Simulation summary

AgLiH₂ [No. 31] by PET-MAD-S 1.6+D3(BJ) (machine-learned potential) -> bulk modulus 43 GPa